r2SCAN run on corundum (Al2O3), P atom occupying an Al lattice site, charge +2, atom: Al with 6 O at 1.81 to 2.24 Å, 3.6 Å from the defect finished: Bader charge of Al (ground state) = 2.51 e, change in the Bader charge of Al (from the perfect crystal) = 0.00 e
r²SCAN on r²SCAN+rVV10 geometries run on bare (10-10) face of AlN, surface Al atom (bonded to 3 N, and to C of the adsorbate; 0.1 Å above the adsorbate-free surface's top heavy atom) beside intact adsorbed C2H4, at a coverage of 1.08/nm² finished: Bader charge of Al (ground state) = 2.36 e, Bader charge of Al (with the core hole, counting its charge) = 2.54 e